Task: estimate the DFT (r2SCAN) result for In7Ga5 (Pmm2, No. 25).
Answer: orbital-resolved DOS at EF for In 5s (eV⁻¹ per In atom) 0.13, orbital-resolved DOS at EF for In 5p (eV⁻¹ per In atom) 0.27, orbital-resolved DOS at EF for Ga 4s (eV⁻¹ per Ga atom) 0.12 and orbital-resolved DOS at EF for Ga 4p (eV⁻¹ per Ga atom) 0.30

Q: What does DFT (r2SCAN) give for Co2Ga (Pnma, No. 62)?
A: The orbital-resolved DOS at EF for Co 3d (eV⁻¹ per Co atom) is 0.38, the orbital-resolved DOS at EF for Ga 4s (eV⁻¹ per Ga atom) is 0.036 and the orbital-resolved DOS at EF for Ga 4p (eV⁻¹ per Ga atom) is 0.21.

Task: estimate the DFT (r2SCAN) result for Th2Hg (I4/mcm).
Answer: orbital-resolved DOS at EF for Th 6d (eV⁻¹ per Th atom) 0.99, orbital-resolved DOS at EF for Th 5f (eV⁻¹ per Th atom) 0.29 and orbital-resolved DOS at EF for Hg 5d (eV⁻¹ per Hg atom) 0.034

Task: estimate the DFT (r2SCAN) result for Sc4AgGa2Al (R-3m).
Answer: orbital-resolved DOS at EF for Sc 3d (eV⁻¹ per Sc atom) 1.06, orbital-resolved DOS at EF for Ag 4d (eV⁻¹ per Ag atom) 0.17, orbital-resolved DOS at EF for Ga 4s (eV⁻¹ per Ga atom) 0.020, orbital-resolved DOS at EF for Ga 4p (eV⁻¹ per Ga atom) 0.21 and orbital-resolved DOS at EF for Al 3p (eV⁻¹ per Al atom) 0.36

Task: estimate the DFT (r2SCAN) result for NdAu2Si2 (I4/mmm, No. 139).
Answer: orbital-resolved DOS at EF for Nd 5d (eV⁻¹ per Nd atom) 0.39, orbital-resolved DOS at EF for Au 5d (eV⁻¹ per Au atom) 0.077 and orbital-resolved DOS at EF for Si 3p (eV⁻¹ per Si atom) 0.22

Q: What does DFT (r2SCAN) give for Y2Pt2Al (Immm, No. 71)?
A: The orbital-resolved DOS at EF for Y 4d (eV⁻¹ per Y atom) is 0.78, the orbital-resolved DOS at EF for Pt 5d (eV⁻¹ per Pt atom) is 0.18 and the orbital-resolved DOS at EF for Al 3p (eV⁻¹ per Al atom) is 0.61.

Q: What does DFT (r2SCAN) give for TiNi9Ga2 (P4/mmm)?
A: The orbital-resolved DOS at EF for Ti 3d (eV⁻¹ per Ti atom) is 0.23, the orbital-resolved DOS at EF for Ni 3d (eV⁻¹ per Ni atom) is 0.74, the orbital-resolved DOS at EF for Ga 4s (eV⁻¹ per Ga atom) is 0.028 and the orbital-resolved DOS at EF for Ga 4p (eV⁻¹ per Ga atom) is 0.096.

Q: What does r2SCAN+U give for BaYNiO4 (I4mm)?
A: The orbital-resolved DOS at EF for Ba 5d (eV⁻¹ per Ba atom) is 0.019, the orbital-resolved DOS at EF for Y 4d (eV⁻¹ per Y atom) is 0.013, the orbital-resolved DOS at EF for Ni 3d (eV⁻¹ per Ni atom) is 0.23 and the orbital-resolved DOS at EF for O 2p (eV⁻¹ per O atom) is 0.18.

Task: estimate the DFT (r2SCAN) result for Ti3Fe8Al (R3m, No. 160).
Answer: orbital-resolved DOS at EF for Ti 3d (eV⁻¹ per Ti atom) 0.56, orbital-resolved DOS at EF for Fe 3d (eV⁻¹ per Fe atom) 0.48 and orbital-resolved DOS at EF for Al 3p (eV⁻¹ per Al atom) 0.35

Q: What does DFT (r2SCAN) give for SrNi2Si2N (I4/mmm, No. 139)?
A: The orbital-resolved DOS at EF for Sr 4d (eV⁻¹ per Sr atom) is 0.21, the orbital-resolved DOS at EF for Ni 3d (eV⁻¹ per Ni atom) is 0.44, the orbital-resolved DOS at EF for Si 3p (eV⁻¹ per Si atom) is 0.26 and the orbital-resolved DOS at EF for N 2p (eV⁻¹ per N atom) is 0.11.

Task: estimate the DFT (r2SCAN) result for Pd4PtAu (P4/mmm, No. 123).
Answer: orbital-resolved DOS at EF for Pd 4d (eV⁻¹ per Pd atom) 1.14, orbital-resolved DOS at EF for Pt 5d (eV⁻¹ per Pt atom) 1.39 and orbital-resolved DOS at EF for Au 5d (eV⁻¹ per Au atom) 0.18

Q: What does DFT (r2SCAN) give for BaCuSi3 (I4mm, No. 107)?
A: The orbital-resolved DOS at EF for Ba 5d (eV⁻¹ per Ba atom) is 0.11, the orbital-resolved DOS at EF for Cu 3d (eV⁻¹ per Cu atom) is 0.050 and the orbital-resolved DOS at EF for Si 3p (eV⁻¹ per Si atom) is 0.20.